Calculated properties

* gaseous InMe2(vinyl): PBE0-D3(BJ) shortest In-C distance (centre to ligand) 2.149 Å, longest In-C distance (centre to ligand) 2.159 Å, intrinsic atomic orbital charge on the central In 0.97 e, Bader charge on the central In 1.25 e